formula & space group & functional & result \\
\hline
BeTiB & Imma, No. 74 & DFT (r2SCAN) & density 3.80 g/cm³; energy above competing phases 40 meV/atom; states at Fermi level 0.31 per eV per atom \\
LaSb$_2$Te & Cmcm, No. 63 & r2SCAN+rVV10 & density 6.72 g/cm³; cohesive energy 4.00 eV/atom; states at Fermi level 0.306 per eV per atom \\
TcZr$_3$Hf$_3$Sb$_2$ & P$\bar{6}$2m, No. 189 & DFT (PBEsol) & density 10.16 g/cm³; states at Fermi level 0.93 per eV per atom \\
NaAsTe2 & R-3m & r2SCAN+rVV10 & density 5.21 g/cm³; energy above competing phases 43 meV/atom; cohesive energy 2.70 eV/atom \\